Calculated properties

the gas-phase reaction LaCp2(NiPr2) → LaCp2 + NiPr2 / PBE0-D3(BJ) / La-N distance to the leaving ligand in the reactant 2.293 Å / total Wiberg-Mayer bond order to the leaving ligand 0.90 / relaxed force constant of the bond that breaks 169 N/m / Bader charge on the leaving ligand in the reactant -0.65 e / electronic dissociation energy to unrelaxed fragments 360 kJ/mol